Crystal; Symmetry; Functional; net magnetic moment μ [μB per atom]
Nb₃Si₂; P4/mbm; DFT (r2SCAN); 0.0
Sc2Mg2Cu; I4/mmm; DFT (r2SCAN); 0.0
MnNi₆Ge; P4/mmm; DFT (r2SCAN); 0.8
HgSn₇(SCN)₈F₈; Cm; HSE06+D3; 0.0